| crystal | space group | system | method | transition level above valence band (+2/+1) [eV] | transition level below conduction band (+2/+1) [eV] | transition level above valence band (+1/0) [eV] | transition level below conduction band (+1/0) [eV] |
|---|---|---|---|---|---|---|---|
| MgS | F-43m | S vacancy | HSE06 | 2.31 | 2.21 | 2.41 | 2.11 |